First-principles data

[r²SCAN] Sr2Ga3 in Fdd2, no. 43: formation energy = -0.47 eV/atom